Task: estimate the HSE06 result for Sc3NiAl3Si2 in P-62m.
Answer: calculated bandgap 0.0 eV

Task: estimate the TM result for a neutral In vacancy in ScZr2InN in P4/mmm (30-atom cell).
Answer: density of states within about 0.4 eV of the Fermi energy 0.636 states/eV per atom

Task: estimate the HSE06 result for a neutral As vacancy defect (Vac(As)) (site 3 of 4) in Ga3PAs2 in Pm, monoclinic (24-atom simulation cell).
Answer: calculated energy of the lowest unoccupied state relative to the highest occupied state 0.000 eV

Task: estimate the r2SCAN result for a neutral Ga vacancy defect (Vac(Ga)) in Al5Ga2BAs8 in Fmm2, orthorhombic (32-atom simulation cell).
Answer: average displacement of first-nearest-neighbor atoms away from the defect site -0.175 Å and largest host-atom relaxation distance 0.228 Å

Q: What does LDA give for an Ag-for-Al substitution (Ag(Al)) in D03 AlFe3 (x_Ag = 25%)?
A: The density of states within about 0.4 eV of the Fermi energy is 1.013 states/eV per atom, the spin polarisation of the electronic states near the Fermi level is -32.88 %, the total spin moment per cell is 24.8 μ_B and the maximum local spin moment is 2.412 μ_B.

Q: What does LDA give for a (100) film of Ca3Mg2Zn2 (about 11 Å thick (on the ordered crystal's own axes), with In for the outermost Mg)?
A: The work function is 3.7 eV.

Q: What does PET-OMat-S (machine-learned potential) give for a (101) slab of AlZnY4 in P4/mmm, tetragonal (10.1 Å thick layer)?
A: The surface energy is 1.1 J/m2.

Q: What does HSE06 give for a (11-20) slab of AlLaSi2 in P-3m1, trigonal (4.2 Å thick layer) (remark: doubtful: it includes the strain energy of another functional's geometry)?
A: The surface energy is 1.0 J/m2.